First-principles data

At the DFT-PBE level, a sheet of VSnS2Se2 (C2/m) (2 layers) shows a DOS within ~0.2 eV of E$_{F}$ of 0.495 states/eV per atom, a near-E$_{F}$ spin polarization of 54.76 % and a highest spin moment of any atom of 0.951 μ_B.

According to r²SCAN+rVV10, a freestanding sheet of YCBr (C2/m) (1-layer slab) has a DOS within ~0.2 eV of E$_{F}$ of 0.250 states/eV per atom.

At the DFT (LDA) level, Ni$_{2}$GeSi (Pmc2$_{1}$) shows a DOS within ~0.2 eV of E$_{F}$ of 0.269 states/eV per atom.

According to DFT-r2SCAN, the (110) face of TaTiC$_{2}$ (P4/mmm) (11.0 Å thick layer) has a DOS within ~0.2 eV of E$_{F}$ of 0.295 states/eV per atom.

At the DFT-PBE level, L10 ZnPt shows a DOS within ~0.2 eV of E$_{F}$ of 0.226 states/eV per atom and a mean Fermi speed of 11.34 10⁵ m/s.

According to DFT (LDA), the (11$\bar{2}$0) face of VTi$_{2}$CN$_{2}$ (P3m1) (5.9 Å thick layer) has a DOS within ~0.2 eV of E$_{F}$ of 0.561 states/eV per atom.

At the DFT (LDA) level, the (001) face of NiLaMg$_{2}$ (Cmcm) (8.2 Å thick layer) shows a DOS within ~0.2 eV of E$_{F}$ of 0.725 states/eV per atom.

At the DFT-PBEsol level, Ni$_{2}$Fe$_{3}$ (C2/m) shows a DOS within ~0.2 eV of E$_{F}$ of 1.136 states/eV per atom and a highest spin moment of any atom of 2.506 μ_B. When Fe0.6Ni0.4 (alloy, Fm-3m) is measured, the ordered moment is 2.44 μB (polycrystal, for Fe, 298 K, disordered, neutron scattering).

According to DFT-r2SCAN, the (110) face of Ru$_{2}$TaTi (P4/mmm) (6.5 Å thick layer) (remark: doubtful) has a DOS within ~0.2 eV of E$_{F}$ of 0.707 states/eV per atom.

According to DFT (LDA), a thin (110)-oriented layer of SnPbTe$_{2}$ (around 10 Å thick, {100} surface in the parent cubic setting, substitutional Pt on the outermost Sn sites) (remark: doubtful) has a DOS within ~0.2 eV of E$_{F}$ of 0.685 states/eV per atom.

According to DFT-r2SCAN, the (100) face of W$_{3}$Ti (C2/m) (8.9 Å thick layer) has a DOS within ~0.2 eV of E$_{F}$ of 0.911 states/eV per atom.

At the DFT-r2SCAN level, Cu$_{3}$Ni$_{2}$ (C2/m) shows a DOS within ~0.2 eV of E$_{F}$ of 0.724 states/eV per atom.